Compound; Space group; Case; Method; Remark; E_surf [J m⁻²]
(0 1 0)-oriented Be4BO4N surface; Cmc21, #36; -; r2SCAN meta-GGA; -; 1.0
(0 1 0)-oriented TaMnFe2OsGe surface; Cmc21, #36; -; r2SCAN+rVV10; -; 2.5
Be2C (diberyllium carbide); P63mc, #186; (0001) face; r2SCAN meta-GGA; may be polar; 1.0
(3 3 1)-oriented TmFeRh2 surface; Fm-3m, #225; -; r2SCAN meta-GGA; -; 1.6